DFT results

At the DFT (r2SCAN) level, the (10-11) surface of Ca4Se3 (R-3m) (7.1 Å film) shows an electron work function of 3.65 eV. According to DFT (PBEsol), the Te_Se defect in Al2ZnSe4 (I41/amd) (site fraction 1/32) has an energy of substitution of 0.97 eV. According to DFT (r2SCAN), the Ca_Y^{×} defect in YCa2SrSe4 (P2/m) (32-atom cell, chemical potentials of the pure elements) has a formation energy E_f of -0.74 eV. According to hybrid DFT (HSE06), the (110) surface plane of RhMo (P4/mmm) (d_slab = 11.5 Å) has a near-Fermi-level density of states (DOS, window half-width ≈ 0.2 eV) of 0.635 states/eV per atom. According to DFT-LDA, the Al_Sr^{×} defect in Al4NiPt3Sr2 (P-4m2) (calculated in a cell of 30 atoms) has a near-Fermi-level density of states (DOS, window half-width ≈ 0.4 eV) of 0.528 states/eV per atom. At the DFT-LDA level, the O_F defect in AgRuF6 (P-31c) (8.33% O-doped) shows a total spin moment m_s of the cell of 3 μB and a maximum site-projected spin moment of 1.855 μB. At the DFT (r2SCAN) level, Pb6STeSe4 (Cm) (remark: doubtful) shows a direction-averaged hole mass m_h (harmonic mean) of 0.143 m_e. According to DFT (r2SCAN), Bi substituting for Al in A15 Mo3Al (Pm-3n) (1 in 8) has a near-Fermi-level density of states (DOS, window half-width ≈ 0.4 eV) of 0.465 states/eV per atom.